MnFeB2 (space group P2_1/m) by r2SCAN → rigidity modulus 183 GPa, modulus of elasticity 436 GPa